Computed values

Ru(0001) surface with a 1/4 ML p(2×2) oxygen adlayer in hcp hollow sites, surface O atom (bonded to 3 Ru, and to Hf of the adsorbate; 0.3 Å above the adsorbate-free surface's top heavy atom) beside reacted Hf(MeCp)2Me(OMe) (split into C13H17HfO (on O) and CH3 (on Ru)), coverage 0.57 per nm² by r²SCAN+rVV10 (remark: other products may be lower) => shortest O–Ru bond length 2.12 Å, longest O–Ru bond length 2.17 Å, oxygen–hafnium bond distance to the adsorbate 2.12 Å